Formula, Symmetry, Case, Method, Midgap formation energy [eV]
GaMg2AgTe4, No. 121, "Si-for-Ga substitution (Si(Ga)), growth conditions most conducive to defect formation", r2SCAN+rVV10 with HSE06 band edges, 0.68